Compound  Symmetry  Case  Method  N(E) within ~0.4 eV of E$_{F}$ [states/eV per atom]  Spin polarization ratio near the Fermi energy [%]  Maximum local spin moment [Bohr magnetons]  Energy relative to the unstrained structure [meV/atom]  σ (uniaxial, tension positive) [GPa]
GdY$_{3}$Cu$_{2}$O$_{8}$  Amm2  uniaxially strained by -1% along [010]  PBEsol  0.117  6.39  6.836  1.324  -3.487